{"formula": "HoBiI6", "sg": "C2", "xc": "HSE06", "remark": "4f levels left out", "calculated monolayer band gap [eV]": 3.87}
{"formula": "Li2PtBr6", "sg": "P-31m", "xc": "HSE06", "calculated monolayer band gap [eV]": 3.07}
{"formula": "Rh3SBr7", "sg": "P3m1", "xc": "r2SCAN+rVV10", "calculated monolayer band gap [eV]": 1.49, "calculated E_g,dir (monolayer) [eV]": 1.50}
{"formula": "Dy2Te5O13", "sg": "P-1", "xc": "HSE06", "remark": "4f levels left out", "calculated monolayer band gap [eV]": 4.33}
{"formula": "Fe(OH)Br", "sg": "C2/m", "xc": "r2SCAN+U+rVV10", "calculated monolayer band gap [eV]": 3.29, "calculated E_g,dir (monolayer) [eV]": 3.32}
{"formula": "CrAmO6", "sg": "C2", "xc": "HSE06", "calculated monolayer band gap [eV]": 2.94}
{"formula": "tungsten ditelluride (WTe2)", "sg": "R3m", "xc": "HSE06", "calculated monolayer band gap [eV]": 1.46}
{"formula": "Bi2OS2", "sg": "Ibam", "xc": "HSE06", "calculated monolayer band gap [eV]": 2.29}
{"formula": "C18H12N2O4Zn", "sg": "P-1", "xc": "HSE06", "calculated monolayer band gap [eV]": 3.83}
{"formula": "vanadium disulfide (VS2)", "sg": "P6_3mc", "xc": "HSE06", "calculated monolayer band gap [eV]": 0.90}
{"formula": "RbAgBi2Br8", "sg": "P-1", "xc": "HSE06", "calculated monolayer band gap [eV]": 2.77}
{"formula": "In2SiF6", "sg": "Fmmm", "xc": "HSE06", "calculated monolayer band gap [eV]": 4.81}